Calculated properties

r2SCAN+rVV10 gives Cl1 Hg2 Na1 O2 (No. 66) a net spin moment of 0.00 μB/atom.